DFT results

SevenNet-0 (machine-learned potential) run on Sc5Rh4Cu (space group P4/mmm, no. 123) finished: bulk modulus K = 138 GPa
MACE-MPA-0 (machine-learned potential) run on Sr2SiO4 (space group I4/mmm, no. 139) finished: bulk modulus K = 129 GPa